First-principles data

[B3LYP-D4/C-PCM] the second intermediate in the aqueous cleavage of the Si-N bond of Si(NH2)3-NHCH3 (a cluster model of SiCN) by H3PO4, 3 further explicit waters, etchant at 1 mol/L, associative path; at this point: adduct: Si–N distance to the leaving group = 1.866 Å, new Si–O bond length = 1.638 Å, angle subtended at the central atom by the added group and the leaving group = 110 degrees
[B3LYP-D4/C-PCM] second transition state in the aqueous cleavage of the Si-N bond of SiF3-NHSiH3 (a cluster model of silicon nitride) by OH⁻ with N(CH3)4⁺, 3 further explicit waters, etchant at 1 mol/L, its parts already together, associative path; at this point: H transfer: Si–N distance to the leaving group = 1.899 Å, imaginary frequency magnitude = 859 cm^-1
[B3LYP-D4/C-PCM] second intermediate in the aqueous cleavage of the Si-N bond of Si(OH)3-NHSiH3 (a cluster model of silicon nitride) by HF2⁻ with NH4⁺, 3 further explicit waters, etchant at 1 mol/L, its parts already together, associative path; at this point: adduct: Si–N distance to the leaving group = 2.059 Å, new Si–F bond length = 1.690 Å, angle subtended at the central atom by the added group and the leaving group = 175 degrees
[B3LYP-D4/C-PCM] first transition state in the aqueous cleavage of the Si-N bond of Si(OH)3-NHSiH3 (a cluster model of silicon nitride) by OH⁻ with N(CH3)4⁺, 3 further explicit waters, etchant at 1 mol/L, its parts already together, associative path; at this point: Si-O forms: Si–N distance to the leaving group = 1.714 Å, imaginary frequency magnitude = 165 cm^-1, Si-O distance (forming bond) = 2.443 Å, ∠(forming bond, bond to LG) = 81 degrees
[B3LYP-D4/C-PCM] second intermediate in the aqueous cleavage of the Si-N bond of Si(OH)3-NHSiH3 (a cluster model of silicon nitride) by F⁻, 1 further explicit water, etchant at 1 mol/L, associative path; at this point: adduct: Si–N distance to the leaving group = 2.002 Å, new Si–F bond length = 1.718 Å, angle subtended at the central atom by the added group and the leaving group = 176 degrees
[B3LYP-D4/C-PCM] third intermediate in the aqueous cleavage of the Si-N bond of Si(NH2)(OH)2-NH2 (a cluster model of silicon nitride) by HF with H3O⁺, 3 further explicit waters, etchant at 1 mol/L, its parts already together, associative path; at this point: adduct: Si–N distance to the leaving group = 1.947 Å, new Si–F bond length = 1.692 Å, angle subtended at the central atom by the added group and the leaving group = 89 degrees
[ωB97X-D3(BJ)] gaseous Si(NMe2)4, name: tetrakis(dimethylamino)silane: center-to-ligand Si-N separation = 1.721 Å, min ∠N-Si-N = 105 degrees, maximum N-Si-N angle = 112 degrees
[B3LYP-D4/C-PCM] first intermediate in the aqueous cleavage of the Si-N bond of Si(NH2)2(OH)-NHSiH3 (a cluster model of silicon nitride) by HO2⁻ (keeping its O-O bond), 3 further explicit waters, etchant at 1 mol/L, associative path; at this point: adduct: Si–N distance to the leaving group = 1.748 Å
[B3LYP-D4/C-PCM] the third transition state in the aqueous cleavage of the Si-N bond of Si(NHSiH3)F2-NHSiH3 (a cluster model of silicon nitride) by H3PO4, 3 further explicit waters, etchant at 1 mol/L, associative path; at this point: Si-N breaks: Si–N distance to the leaving group = 2.807 Å, imaginary frequency magnitude = 63 cm^-1
[B3LYP-D4/C-PCM] second transition state in the aqueous cleavage of the Si-N bond of Si(OSiH3)(NH2)2-NHSiH3 (a cluster model of silicon oxynitride) by water, 3 further explicit waters, in pure water, associative path; at this point: H transfer: Si–N distance to the leaving group = 1.912 Å, imaginary frequency magnitude = 886 cm^-1
[B3LYP-D4/C-PCM] second intermediate in the aqueous cleavage of the Si-N bond of Si(OH)3-N(SiH3)2 (a cluster model of silicon nitride) by water, 3 further explicit waters, in pure water, associative path; at this point: adduct: Si–N distance to the leaving group = 2.065 Å
[B3LYP-D4/C-PCM] the first intermediate in the aqueous cleavage of the Si-N bond of Si(NH2)3-NHSiH3 (a cluster model of silicon nitride) by two HF, 3 further explicit waters, etchant at 1 mol/L, its parts already together, associative path; at this point: adduct: Si–N distance to the leaving group = 1.740 Å, new Si–F bond length = 1.724 Å, angle subtended at the central atom by the added group and the leaving group = 90 degrees
[B3LYP-D4/C-PCM] fourth intermediate in the aqueous cleavage of the Si-N bond of Si(NH2)2F-NHSiH3 (a cluster model of silicon nitride) by acid hydrolysis with H3O⁺, 6 further explicit waters, etchant at 1 mol/L, associative path; at this point: adduct: Si–N distance to the leaving group = 1.768 Å
[ωB97X-D3(BJ)] product complex of the gas-phase ligand exchange Ru(Me-amd)2(CO)2 + SiH2Cl2 → Ru(Me-amd)Cl(CO)2 + SiH2ClN(C(CH3)(NCH3))(CH3), singlet; Me-amd: N,N'-dimethylacetamidinate: silicon–nitrogen distance for the bond that the reaction forms = 1.77 Å, Mayer bond index of the Si-N bond that the reaction creates = 0.97
[B3LYP-D4/C-PCM] first transition state in the aqueous cleavage of the Si-N bond of Si(NH2)2F-NHSiH3 (a cluster model of silicon nitride) by F⁻, 6 further explicit waters, etchant at 1 mol/L, associative path; at this point: Si-O forms: Si–N distance to the leaving group = 1.716 Å, imaginary frequency magnitude = 84 cm^-1, Si-O distance (forming bond) = 2.449 Å, ∠(forming bond, bond to LG) = 82 degrees
[B3LYP-D4/C-PCM] the sixth transition state in the aqueous cleavage of the Si-N bond of Si(NH2)2(OH)-NHSiH3 (a cluster model of silicon nitride) by H2SO4, 3 further explicit waters, etchant at 1 mol/L, its parts already together, associative path; at this point: Si-N breaks: Si–N distance to the leaving group = 2.763 Å, imaginary frequency magnitude = 101 cm^-1
[B3LYP-D4/C-PCM] third transition state in the aqueous cleavage of the Si-N bond of Si(NH2)2(OH)-NHSiH3 (a cluster model of silicon nitride) by water (helped by F⁻), 3 further explicit waters, etchant at 1 mol/L, associative path; at this point: H transfer: Si–N distance to the leaving group = 1.910 Å, imaginary frequency magnitude = 967 cm^-1
[B3LYP-D4/C-PCM] second transition state in the aqueous cleavage of the Si-N bond of SiH-NH at a corner of the cage Si4(NH)6, whose other corners bear H (a cluster model of silicon nitride) by water, 3 further explicit waters, in pure water, associative path; at this point: Si-N breaks: Si–N distance to the leaving group = 2.059 Å, imaginary frequency magnitude = 72 cm^-1
[B3LYP-D4/C-PCM] first transition state in the aqueous cleavage of the Si-N bond of Si(OSi(OH)3)(OH)2-NHSiH3 (a cluster model of nitride with silica on it) by HF with H3O⁺, 3 further explicit waters, etchant at 1 mol/L, its parts already together, associative path; at this point: Si-F forms: Si–N distance to the leaving group = 1.869 Å, imaginary frequency magnitude = 164 cm^-1, Si-F distance (forming bond) = 2.355 Å, ∠(forming bond, bond to LG) = 173 degrees
[B3LYP-D4/C-PCM] second intermediate in the aqueous cleavage of the Si-N bond of SiF3-NHSiH3 (a cluster model of silicon nitride) by two HF, 3 further explicit waters, etchant at 1 mol/L, its parts already together, associative path; at this point: adduct: Si–N distance to the leaving group = 1.908 Å
[B3LYP-D4/C-PCM] the first transition state in the aqueous cleavage of the Si-N bond of Si(OH)3-N(CH3)2 (a cluster model of SiCN) by H3PO4, 3 further explicit waters, etchant at 1 mol/L, associative path; at this point: Si-O forms: Si–N distance to the leaving group = 1.858 Å, imaginary frequency magnitude = 37 cm^-1, Si-O distance (forming bond) = 2.737 Å, ∠(forming bond, bond to LG) = 170 degrees
[B3LYP-D4/C-PCM] intermediate 2 of the Si(NHSiH₃)₂F-NHSiH₃ + HF reaction (Si–N cleavage, aqueous, silicon nitride cluster model), 3 further explicit waters, etchant at 1 mol/L, associative path; at this point: adduct: Si–N distance to the leaving group = 1.870 Å
[B3LYP-D4/C-PCM] fourth transition state in the aqueous cleavage of the Si-N bond of Si(NH2)2(OH)-NHSiH3 (a cluster model of silicon nitride) by NH3, 3 further explicit waters, etchant at 1 mol/L, associative path; at this point: Si-N breaks: Si–N distance to the leaving group = 2.542 Å, imaginary frequency magnitude = 122 cm^-1
[B3LYP-D4/C-PCM] fifth intermediate in the aqueous cleavage of the Si-N bond of Si(NH2)3-NH2 (a cluster model of silicon nitride) by HF with acetic acid, 3 further explicit waters, etchant at 1 mol/L, its parts already together, associative path; at this point: adduct: Si–N distance to the leaving group = 1.946 Å